Simulation summary

Cl-covered m-HfO$_2$(-111) (terminal: 2.3 nm⁻², bridging: 6.9 nm⁻²), tricarbonyl(trimethylenemethane)ruthenium adsorbed, cell footprint 1.31 nm², gas pressure set to 10 Pa / transition-state theory on optB88-vdW//r2SCAN+rVV10 (remark: not checked against measurements; includes the strain of a crowded layer) / lg θ$_{eq}$ for molecular adsorption at 250 °C, with no reactions considered -7.8
bare W(110), reaction Hf(NMe2)4 → C8H23HfN4* + H* (by C-H scission; Hf(NMe2)4 = tetrakis(dimethylamido)hafnium) at a full inhibitor layer of 1-hexene (bound by BuCHCH2 → C6H11* + ½ H2; 3.4 per nm²), 1.48 nm² cell / r2SCAN+rVV10 (remark: not checked against measurements; the inhibitors move aside, over an unknown barrier) / apparent activation energy relative to the separated reactants 0.73 eV / activation barrier relative to the adsorbed state 1.61 eV / ΔE$_{TS}$ = E$_{TS}$(with inhibitor) − E$_{TS}$(without inhibitor), best site on each surface 4.35 eV / reaction energy from the separated reactants to the adsorbed products -0.15 eV
Ru(0001) with O adatoms occupying 25% of the hcp hollow sites in a (2×2) array, reaction Ru(EtCp)2 → C14H17Ru* + H* (by C-H scission, on the surface's metal atoms; Ru(EtCp)2 = bis(ethylcyclopentadienyl)ruthenium) at a full inhibitor layer of butanethiol (bound by BuSH → C4H9S* + ½ H2; 5.7 per nm²), less one molecule per cell,, surface cell area 1.76 nm² / rev-vdW-DF2//r2SCAN+rVV10 (remark: not checked against measurements; the reference layer relaxed to a lower form) / reaction energy from the separated reactants to the adsorbed products 1.32 eV
clean Mo(110), reaction [C4H9S]* + Mo(CO)6 → [C4H9S]Mo(CO)5* + CO at a full inhibitor layer of butanethiol (bound by BuSH → C4H9S* + ½ H2; 5.9 per nm²), surface cell area 1.54 nm² / rev-vdW-DF2//r2SCAN+rVV10 (remark: not checked against measurements; a structure isn't fully relaxed; from a constrained structure, not a true saddle) / apparent activation energy relative to the separated reactants 4.95 eV / activation barrier relative to the adsorbed state 5.26 eV
clean C54-TiSi$_2$(001), reaction C6H6N* + H2 → aniline + H* at a full inhibitor layer of aniline (bound by aniline → C6H6N* + H*; 4.5 per nm²), cell footprint 1.57 nm², gas pressure set to 10 Pa / transition-state theory on rev-vdW-DF2//r2SCAN+rVV10 (remark: r2SCAN+rVV10 missed its lab check on layers' densities and losses; other bonds change too; the loss may only thin the layer; the slab has a lower form) / lg(r$_{net}$ / s⁻¹) per site, competing pathways excluded, T = 150 °C -9.9 / lg(r$_{net}$ / s⁻¹) per site, competing pathways excluded, T = 250 °C -6.8 / lg(r$_{net}$ / s⁻¹) per site, competing pathways excluded, T = 350 °C -5.0 / lg(r$_{net}$ / s⁻¹) per site, competing pathways excluded, T = 450 °C -3.9
(110) face of silicon in which every outermost atom carries one hydrogen atom, tetrakis(ethylmethylamido)hafnium adsorbed, surface cell area 1.25 nm² / transition-state theory on optB88-vdW//r2SCAN+rVV10 (remark: not checked against measurements; crowded by its periodic images) / Arrhenius parameter E$_a$ of molecular desorption at 250 °C 0.94 eV / log10 k$_{des}$ (k$_{des}$ in s⁻¹) for desorption of the intact molecule at 150 °C 7.7 / log10 k$_{des}$ (k$_{des}$ in s⁻¹) for desorption of the intact molecule at 250 °C 9.9 / log10 k$_{des}$ (k$_{des}$ in s⁻¹) for desorption of the intact molecule at 350 °C 11.3 / log10 k$_{des}$ (k$_{des}$ in s⁻¹) for desorption of the intact molecule at 450 °C 12.3
α-cristobalite SiO2(101) with 4.9 single silanols per nm², reaction O-H* + MoCl5 → O-MoCl4* + HCl at a full inhibitor layer of (dimethylamino)trimethylsilane (bound by SiMe3(NMe2) + H* → SiC3H9* + C2H7N; 2.5 per nm²), 1.63 nm² cell, gas at 10 Pa / transition-state theory on HSE06-D3(BJ)//r2SCAN+rVV10 (remark: not checked against measurements; with estimated vibrations) / activation energy for reaction out of the adsorbed state from the Arrhenius equation at 400 °C 1.80 eV / log10 of the first-order rate constant for reaction of the adsorbed species, in s⁻¹, at 400 °C -2.8 / log k$_b$ (base 10, backward reaction, s⁻¹) at 400 °C 8.3 / log10 of the reactive sticking probability at 400 °C -15.9
clean Cu(111), Si(NCO)4 adsorbed on a full inhibitor layer of butanethiol (bound by BuSH → C4H9S* + ½ H2; 6.1 per nm²), less one molecule per cell,, surface cell area 1.48 nm² / transition-state theory on rev-vdW-DF2//r2SCAN+rVV10 (remark: not checked against measurements; with estimated vibrations) / log10 k$_{des}$ (k$_{des}$ in s⁻¹) for desorption of the intact molecule at 150 °C 11.9